First-principles data

methyl-terminated OSG (SiCOH) with Me/Si ≈ 0.67 (Si27C18O45H54 cell), one H2 molecule, most favorable site in one cell, center to nearest glass atom 2.69 Å before insertion, shortest contact after insertion 2.53 Å for H–H, no thermal motion | r2SCAN+rVV10 (remark: the glass is a bond-switching model) | harmonic wavenumber of the guest with the glass held still (highest mode) 4360 cm-1 | harmonic wavenumber of the guest with the glass held still (2nd highest mode) 250 cm-1 | harmonic wavenumber of the guest with the glass held still (3rd highest mode) 210 cm-1 | harmonic wavenumber of the guest with the glass held still (4th highest mode) 180 cm-1 | harmonic wavenumber of the guest with the glass held still (5th highest mode) 170 cm-1 | harmonic wavenumber of the guest with the glass held still (6th highest mode) 120 cm-1
amorphous SiOCN with 11 at.% H (Si40O40N18C10H14 model), one CO2 molecule, at one cell's bottleneck, in a ring of 11 Si, 1 C, 3 N and 7 O atoms, centred 2.17 Å from the nearest atom of the undisturbed glass, closest contact C to H 2.32 Å, at the transition state | r2SCAN+rVV10 (remark: the glass is a bond-switching model; for the intact gas, which may also react with the glass) | harmonic wavenumber of the guest with the glass held still (7th highest mode) 140 cm-1 | harmonic wavenumber of the guest with the glass held still (8th highest mode) 120 cm-1
Si44N62H26 model of a-SiN:H with 20% hydrogen content, one H2O molecule, static, min.-energy site, 1 cell, d(center–nearest atom) = 2.12 Å in pristine glass, min. contact d(H···N) = 1.88 Å | r2SCAN+rVV10 (remark: the glass is a bond-switching model; for the intact gas, which may also react with the glass) | harmonic wavenumber of the guest with the glass held still (7th highest mode) 230 cm-1 | harmonic wavenumber of the guest with the glass held still (8th highest mode) 190 cm-1 | harmonic wavenumber of the guest with the glass held still (9th highest mode) 130 cm-1
amorphous InGaZnO4, one H2O molecule, at one cell's bottleneck, centred 1.65 Å from the nearest atom of the undisturbed glass, closest contact H to O 1.35 Å, at the transition state | r2SCAN+rVV10 (remark: a learned potential made the glass; bonds of the glass change; for the intact gas, which may also react with the glass; the gas reacts beyond the saddle) | harmonic wavenumber of the guest with the glass held still (7th highest mode) 610 cm-1 | harmonic wavenumber of the guest with the glass held still (8th highest mode) 370 cm-1
amorphous HfSiO4 network, one N2 molecule, static, min.-energy site, 1 cell, d(center–nearest atom) = 3.1 Å in pristine glass, min. contact d(N···Hf) = 2.71 Å | r2SCAN+rVV10 (remark: a learned potential made the glass; bonds of the glass change) | harmonic wavenumber of the guest with the glass held still (highest mode) 2500 cm-1 | harmonic wavenumber of the guest with the glass held still (2nd highest mode) 210 cm-1 | harmonic wavenumber of the guest with the glass held still (3rd highest mode) 140 cm-1 | harmonic wavenumber of the guest with the glass held still (4th highest mode) 130 cm-1 | harmonic wavenumber of the guest with the glass held still (5th highest mode) 90 cm-1 | harmonic wavenumber of the guest with the glass held still (6th highest mode) 50 cm-1
amorphous SiO2 (low density), one H2O molecule, static, min.-energy site, 1 cell, d(center–nearest atom) = 2.45 Å in pristine glass, min. contact d(H···O) = 2.06 Å | r2SCAN+rVV10 (remark: the glass is a bond-switching model) | harmonic wavenumber of the guest with the glass held still (highest mode) 3700 cm-1 | harmonic wavenumber of the guest with the glass held still (2nd highest mode) 3630 cm-1 | harmonic wavenumber of the guest with the glass held still (3rd highest mode) 1630 cm-1 | harmonic wavenumber of the guest with the glass held still (4th highest mode) 720 cm-1 | harmonic wavenumber of the guest with the glass held still (5th highest mode) 650 cm-1 | harmonic wavenumber of the guest with the glass held still (6th highest mode) 380 cm-1
phosphosilicate glass with one P to eight Si (modelled as Si32P4O74), one Ar atom, at one cell's lowest site, centred 3.26 Å from the nearest atom of the undisturbed glass, closest contact Ar to O 3.27 Å, at rest | r2SCAN+rVV10 (remark: the glass is a bond-switching model) | harmonic wavenumber of the guest with the glass held still (highest mode) 70 cm-1 | harmonic wavenumber of the guest with the glass held still (2nd highest mode) 60 cm-1 | harmonic wavenumber of the guest with the glass held still (3rd highest mode) 30 cm-1
amorphous hydrogenated carbon (a-C:H) containing 36 at.% hydrogen (C96H54 model), one CO2 molecule, at the barrier top, within the 17-membered carbon ring at a single cell's bottleneck, centred 1.46 Å from the nearest atom of the undeformed glass, tightest contact 1.98 Å from O to H | r2SCAN+rVV10 (remark: the glass is a bond-switching model; for the intact gas, which may also react with the glass) | harmonic wavenumber of the guest with the glass held still (7th highest mode) 220 cm-1 | harmonic wavenumber of the guest with the glass held still (8th highest mode) 200 cm-1
hydrogenated amorphous silicon-carbon alloy (a-SiC:H) with 42 at.% H (model composition Si40C44H60), one CO2 molecule, static, min.-energy site, 1 cell, d(center–nearest atom) = 1.94 Å in pristine glass, min. contact d(C···H) = 2.09 Å | r2SCAN+rVV10 (remark: the glass is a bond-switching model; for the intact gas, which may also react with the glass) | harmonic wavenumber of the guest with the glass held still (7th highest mode) 170 cm-1 | harmonic wavenumber of the guest with the glass held still (8th highest mode) 140 cm-1 | harmonic wavenumber of the guest with the glass held still (9th highest mode) 90 cm-1
amorphous Si4O5N2, one Ar atom, at one cell's lowest site, centred 2.71 Å from the nearest atom of the undisturbed glass, closest contact Ar to O 2.85 Å, at rest | r2SCAN+rVV10 (remark: a learned potential made the glass) | harmonic wavenumber of the guest with the glass held still (highest mode) 170 cm-1 | harmonic wavenumber of the guest with the glass held still (2nd highest mode) 80 cm-1 | harmonic wavenumber of the guest with the glass held still (3rd highest mode) 60 cm-1
amorphous Si42C10O64 cell representing H-free SiOC with 9 at.% C, one H2 molecule, at one cell's lowest site, centred 3 Å from the nearest atom of the undisturbed glass, closest contacts H to O 2.71 Å and H to O 2.94 Å, at rest | r2SCAN+rVV10 (remark: the glass is a bond-switching model) | harmonic wavenumber of the guest with the glass held still (highest mode) 4350 cm-1 | harmonic wavenumber of the guest with the glass held still (2nd highest mode) 300 cm-1 | harmonic wavenumber of the guest with the glass held still (3rd highest mode) 240 cm-1 | harmonic wavenumber of the guest with the glass held still (4th highest mode) 220 cm-1 | harmonic wavenumber of the guest with the glass held still (5th highest mode) 150 cm-1 | harmonic wavenumber of the guest with the glass held still (6th highest mode) 130 cm-1
carbon-bridged OSG (SiCOH) with bridging CH2:O = 1:3 (model Si32C16O48H32), one NH3 molecule, static, min.-energy site, 1 cell, d(center–nearest atom) = 2.35 Å in pristine glass, min. contact d(H···O) = 2.16 Å | r2SCAN+rVV10 (remark: the glass is a bond-switching model) | harmonic wavenumber of the guest with the glass held still (highest mode) 3560 cm-1 | harmonic wavenumber of the guest with the glass held still (2nd highest mode) 3540 cm-1 | harmonic wavenumber of the guest with the glass held still (3rd highest mode) 3430 cm-1 | harmonic wavenumber of the guest with the glass held still (4th highest mode) 1650 cm-1 | harmonic wavenumber of the guest with the glass held still (5th highest mode) 1640 cm-1 | harmonic wavenumber of the guest with the glass held still (6th highest mode) 1070 cm-1
amorphous Ta2O5, one N2 molecule, at one cell's bottleneck, in a ring of 5 Ta and 5 O atoms, centred 1.86 Å from the nearest atom of the undisturbed glass, closest contact N to O 2.59 Å, at the transition state | r2SCAN+rVV10 (remark: a learned potential made the glass) | harmonic wavenumber of the guest with the glass held still (highest mode) 2450 cm-1 | harmonic wavenumber of the guest with the glass held still (2nd highest mode) 280 cm-1 | harmonic wavenumber of the guest with the glass held still (3rd highest mode) 270 cm-1 | harmonic wavenumber of the guest with the glass held still (4th highest mode) 220 cm-1 | harmonic wavenumber of the guest with the glass held still (5th highest mode) 110 cm-1
amorphous SiO2 containing one OH for every six silicon atoms (simulated as Si36O75H6), one HCl molecule, static, min.-energy site, 1 cell, d(center–nearest atom) = 2.8 Å in pristine glass, min. contact d(H···O) = 1.86 Å | r2SCAN+rVV10 (remark: the glass is a bond-switching model) | harmonic wavenumber of the guest with the glass held still (highest mode) 2630 cm-1 | harmonic wavenumber of the guest with the glass held still (2nd highest mode) 510 cm-1 | harmonic wavenumber of the guest with the glass held still (3rd highest mode) 460 cm-1 | harmonic wavenumber of the guest with the glass held still (4th highest mode) 110 cm-1 | harmonic wavenumber of the guest with the glass held still (5th highest mode) 70 cm-1 | harmonic wavenumber of the guest with the glass held still (6th highest mode) 70 cm-1
fluorinated silicate glass (SiOF) containing 7 at.% F (Si36F8O68 cell), one H2O molecule, transition structure at the bottleneck site of one cell, centred 2.37 Å from the nearest atom of the original gas-free glass, encircled by 10 Si and 10 O ring atoms, nearest contact hydrogen to fluorine at 1.80 Å | r2SCAN+rVV10 (remark: the glass is a bond-switching model) | harmonic wavenumber of the guest with the glass held still (7th highest mode) 190 cm-1 | harmonic wavenumber of the guest with the glass held still (8th highest mode) 110 cm-1
amorphous HfO2 network, one Ar atom, transition-state structure in the ring of 5 Hf and 5 O forming one cell's limiting constriction, whose centre lies 1.35 Å from the nearest atom of the undistorted network, shortest contact 2.39 Å from guest Ar to host O | r2SCAN+rVV10 (remark: a learned potential made the glass; bonds of the glass change; a lower path may be missing) | harmonic wavenumber of the guest with the glass held still (highest mode) 370 cm-1 | harmonic wavenumber of the guest with the glass held still (2nd highest mode) 260 cm-1
methyl-terminated OSG (SiCOH) with Me/Si ≈ 0.33 (Si30C10O55H30 cell), one Xe atom, saddle point at a single cell's diffusion bottleneck, whose center is 0.87 Å from the closest atom of the guest-free glass, closest contact d(Xe–H) = 2.77 Å | r2SCAN+rVV10 (remark: the glass is a bond-switching model) | harmonic wavenumber of the guest with the glass held still (highest mode) 90 cm-1 | harmonic wavenumber of the guest with the glass held still (2nd highest mode) 60 cm-1
hydrogenated amorphous silicon carbonitride (SiCN:H) with 39% H (modelled as Si36N22C28H54), one NO molecule, at one cell's lowest site, centred 2.24 Å from the nearest atom of the undisturbed glass, closest contact N to H 2.24 Å, at rest | r2SCAN+rVV10 (remark: the glass is a bond-switching model; the search can miss sites where the gas takes an electron or reacts) | harmonic wavenumber of the guest with the glass held still (highest mode) 1910 cm-1 | harmonic wavenumber of the guest with the glass held still (2nd highest mode) 200 cm-1 | harmonic wavenumber of the guest with the glass held still (3rd highest mode) 120 cm-1 | harmonic wavenumber of the guest with the glass held still (4th highest mode) 100 cm-1 | harmonic wavenumber of the guest with the glass held still (5th highest mode) 70 cm-1 | harmonic wavenumber of the guest with the glass held still (6th highest mode) 60 cm-1
sp²-hybridized amorphous BN, one H2 molecule, static, min.-energy site, 1 cell, d(center–nearest atom) = 2.99 Å in pristine glass, min. contact d(H···N) = 2.99 Å | r2SCAN+rVV10 (remark: the glass is a bond-switching model; for the intact gas, which may also react with the glass) | harmonic wavenumber of the guest with the glass held still (highest mode) 4320 cm-1 | harmonic wavenumber of the guest with the glass held still (2nd highest mode) 290 cm-1 | harmonic wavenumber of the guest with the glass held still (3rd highest mode) 240 cm-1 | harmonic wavenumber of the guest with the glass held still (4th highest mode) 190 cm-1 | harmonic wavenumber of the guest with the glass held still (5th highest mode) 140 cm-1